First-principles data

Crystal, Space group, Method, Result
Bi2SeS2, "Immm, no. 71", r2SCAN+rVV10, electron effective mass m_n* (density of states) 0.70 m0; conduction band effective density of states N_c at 300 K 1.5e+19 cm^-3; energy difference between the first and second conduction bands 0.35 eV; hole mass 0.30 m0; effective hole mass for density of states calculations 0.92 m0; N_V (300 K) 2.2e+19 cm^-3
WSb2O6, "P-1, no. 2", r2SCAN meta-GGA, electron effective mass m_n* (density of states) 1.7 m0; conduction band effective density of states N_c at 300 K 5.5e+19 cm^-3; energy difference between the first and second conduction bands 0.65 eV; hole mass 1.4 m0; effective hole mass for density of states calculations 3.0 m0; N_V (300 K) 1.3e+20 cm^-3
SrCa2As2, "P-3m1, no. 164", r2SCAN+rVV10, electron effective mass m_n* (density of states) 1.7 m0; conduction band effective density of states N_c at 300 K 5.4e+19 cm^-3; energy difference between the first and second conduction bands 0.95 eV; hole mass 0.92 m0; effective hole mass for density of states calculations 1.5 m0; N_V (300 K) 4.5e+19 cm^-3
K7Ta(SO4)6, "R-3, no. 148", r2SCAN meta-GGA, electron effective mass m_n* (density of states) 28 m0; conduction band effective density of states N_c at 300 K 3.7e+21 cm^-3; energy difference between the first and second conduction bands 0.00 eV; effective hole mass for density of states calculations 34 m0; N_V (300 K) 4.9e+21 cm^-3; VB1–VB2 splitting 0.00 eV
RbPuTiCl6, "C2/c, no. 15", r2SCAN+U+rVV10, electron effective mass m_n* (density of states) 13 m0; conduction band effective density of states N_c at 300 K 1.2e+21 cm^-3; energy of the next same-spin conduction band above the lowest conduction band 0.00 eV; energy of the opposite-spin conduction band minimum above the CBM 1.71 eV; hole mass 31 m0; effective hole mass for density of states calculations 8.3 m0
Ca3AgO4, Cmmm, r2SCAN meta-GGA, electron effective mass m_n* (density of states) 3.4 m0; conduction band effective density of states N_c at 300 K 1.6e+20 cm^-3; energy of the next same-spin conduction band above the lowest conduction band 3.43 eV; hole mass 2.9 m0; effective hole mass for density of states calculations 9.1 m0; N_V (300 K) 6.9e+20 cm^-3
BaPtH6, "R-3m, no. 166", r2SCAN meta-GGA, electron effective mass m_n* (density of states) 1.3 m0; conduction band effective density of states N_c at 300 K 3.8e+19 cm^-3; energy difference between the first and second conduction bands 3.23 eV; hole mass 0.93 m0; effective hole mass for density of states calculations 1.4 m0; N_V (300 K) 4.3e+19 cm^-3
Nd2GeCl2, "P-3m1, no. 164", r2SCAN+rVV10, electron effective mass m_n* (density of states) 0.91 m0; conduction band effective density of states N_c at 300 K 2.2e+19 cm^-3; energy difference between the first and second conduction bands 2.40 eV; hole mass 1.0 m0; effective hole mass for density of states calculations 2.3 m0; N_V (300 K) 8.8e+19 cm^-3
CaGa2Se4, Cccm, r2SCAN+rVV10, electron effective mass m_n* (density of states) 0.37 m0; conduction band effective density of states N_c at 300 K 5.6e+18 cm^-3; energy difference between the first and second conduction bands 0.89 eV; hole mass 0.67 m0; effective hole mass for density of states calculations 1.3 m0; N_V (300 K) 3.9e+19 cm^-3
Li2AmSiO4, "I-42m, no. 121", r2SCAN meta-GGA, electron effective mass m_n* (density of states) 0.32 m0; conduction band effective density of states N_c at 300 K 4.6e+18 cm^-3; energy of the next same-spin conduction band above the lowest conduction band 0.55 eV; energy of the opposite-spin conduction band minimum above the CBM 0.15 eV; hole mass 26 m0; effective hole mass for density of states calculations 26 m0
KTl2PaS4, "P2/m, no. 10", r2SCAN+rVV10, electron effective mass m_n* (density of states) 5.0 m0; conduction band effective density of states N_c at 300 K 2.8e+20 cm^-3; energy difference between the first and second conduction bands 0.10 eV; hole mass 0.77 m0; effective hole mass for density of states calculations 0.99 m0; N_V (300 K) 2.5e+19 cm^-3
CsLiMoO4, P63, r2SCAN meta-GGA, electron effective mass m_n* (density of states) 14 m0; conduction band effective density of states N_c at 300 K 1.3e+21 cm^-3; energy difference between the first and second conduction bands 0.00 eV; hole mass 9.6 m0; effective hole mass for density of states calculations 21 m0; N_V (300 K) 2.4e+21 cm^-3
ZrVO4, "Cmmm, no. 65", r2SCAN+U, electron effective mass m_n* (density of states) 2.5 m0; conduction band effective density of states N_c at 300 K 9.9e+19 cm^-3; energy of the next same-spin conduction band above the lowest conduction band 0.00 eV; hole mass 2.2 m0; effective hole mass for density of states calculations 7.9 m0; N_V (300 K) 5.5e+20 cm^-3
NaTlZnCl4, P21/m, r2SCAN+rVV10, electron effective mass m_n* (density of states) 2.2 m0; conduction band effective density of states N_c at 300 K 8.2e+19 cm^-3; energy difference between the first and second conduction bands 0.00 eV; hole mass 1.2 m0; effective hole mass for density of states calculations 2.1 m0; N_V (300 K) 7.7e+19 cm^-3
CrZrO4, "P2/c, no. 13", r2SCAN+U, electron effective mass m_n* (density of states) 4.5 m0; conduction band effective density of states N_c at 300 K 2.4e+20 cm^-3; energy of the next same-spin conduction band above the lowest conduction band 0.20 eV; hole mass 3.0 m0; effective hole mass for density of states calculations 4.6 m0; N_V (300 K) 2.5e+20 cm^-3
Cd2Fe2O7, "Fd-3m, no. 227", r2SCAN+U, electron effective mass m_n* (density of states) 7.8 m0; conduction band effective density of states N_c at 300 K 5.5e+20 cm^-3; energy of the next same-spin conduction band above the lowest conduction band 0.00 eV; energy of the opposite-spin conduction band minimum above the CBM 0.47 eV; hole mass 3.5 m0; effective hole mass for density of states calculations 9.3 m0